With Boltzmann equation in r2SCAN+rVV10, we obtain for AlWSiON₃ (#156) (temperature: 300) a r2SCAN BTE lattice thermal conductivity at 300 K, averaged over x, y and z of 154.38 W/m-K, a κ_lat along the lowest-conductivity axis (T = 300 K, BTE, r²SCAN) of 5.43 W/m-K, a lattice thermal conductivity anisotropy ratio κ_max/κ_min at 300 K (BTE, r2SCAN) of 42.12, an average phonon linewidth-to-frequency ratio at 300 K from the Boltzmann transport equation with r2SCAN of 0.23 % and a relative coherence contribution to the lattice thermal conductivity at 300 K (BTE, r2SCAN) of 0.04 %.